DFT results

We ran r2SCAN on an O atom (bonded to 1 In, 1 Ga and 2 Zn; to 1 In and 3 Zn without the defect; 3.86 Å from the defect) at an O vacancy (charge +2; the missing O was bonded to 2 In, 1 Ga and 1 Zn; nearest metals Ga at 2.1 Å, In at 2.4 Å, Zn at 2.6 Å, In at 2.8 Å and Zn at 3.2 Å) in amorphous InGaZnO4 (remark: not checked against measurements; a learned potential made the glass; includes a lasting rearrangement of the glass; without the cell's charged background, about 0.2 eV higher per unit of positive charge; with the core hole its sign may differ) and found that its initial-state O 1s core-level binding energy shift relative to the O average in the defect-free film is -0.13 eV and its initial-state contribution to the O 1s binding energy shift, referenced to the same atom with no defect present is 0.09 eV.